cubic EuIrP (P213, No. 198) was studied in r2SCAN meta-GGA, where its highest phonon frequency equals 430 cm-1, its mean phonon frequency equals 182 cm-1, its Debye temperature of the mean phonon frequency equals 349 K, its widest phonon gap equals 141 cm-1, its zero point energy equals 33.8 meV/atom and its isochoric specific heat at 298 K equals 0.183 J/(g K).
Within r2SCAN+U, K2CrH2F8 (P21/c) is found to have a highest phonon frequency of 3108 cm-1, a highest longitudinal phonon frequency at gamma of 3105 cm-1, a mean phonon frequency of 462 cm-1, a Debye temperature of the mean phonon frequency of 887 K, a widest phonon gap of 2048 cm-1 and a zero point energy of 86.0 meV/atom.